{"compound": "Sr-Ga-Bi compound Sr5Ga5Bi", "space_group": "P-6m2, #187", "system": "indium-for-bismuth substitution, sublattice concentration 1/4", "method": "MACE-MPA-0 (machine-learned potential)", "substitution energy [eV]": 1.11}
{"compound": "ScPtSn", "space_group": "F-43m", "system": "(110) surface, 6.7 Å film", "method": "BEEF-vdW", "density of states within about 0.2 eV of the Fermi level [states/eV per atom]": 1.008}